First-principles data

At the PET-OMat-S (machine-learned potential) level, the (11-20) surface of VNbN2 (P3m1) (4.7 Å film) shows a surface energy of 1.2 J/m2.
At the PBEsol level, the (0 1 0) facet of orthorhombic WRuO₄ (Cmmm) (6.8 Å thick) shows a surface energy of 1.2 J/m2.
At the PBE+U level, the (0 1 0) facet of monoclinic LiCoF₄ (P2₁/c) (4.8 Å thick) (remark: not the ground state; doubtful: it includes the strain energy of another functional's geometry) shows a surface energy of 0.5 J/m2.
According to PBEsol, the (1 0 0) facet of orthorhombic LaFe₂AsN (Cmcm) (3.8 Å thick) (remark: doubtful) has a surface energy of 1.6 J/m2.
According to PET-OMat-S (machine-learned potential), the (1 0 0) facet of orthorhombic WCoSi (Pnma) (9.0 Å thick) has a surface energy of 3.2 J/m2.
At the vdW-DF level, the (112̄0) facet of 3R-calcium disilicide (3.8 Å thick) shows a surface energy of 0.9 J/m2.
At the PET-OMAD-S (machine-learned potential) level, the (100) surface of GaAl2P3 (I-4m2) (3.9 Å film) shows a surface energy of 0.8 J/m2.
At the PBE+D3(BJ) level, the (0 1 0) facet of orthorhombic La₂OS₂ (Pnma) (4.1 Å thick) (remark: doubtful: it includes the strain energy of another functional's geometry) shows a surface energy of 0.9 J/m2.